According to PBEsol, a Cu-for-Sn substitution in rutile SnO2 (space group No. 136) (charge -1, 2 unpaired electrons) has a d_Cu–O (6 nearest O) of 2.03 Å and a harmonic copper–oxygen stretch constant for the 6 closest oxygen atoms of 2.7 eV/Å².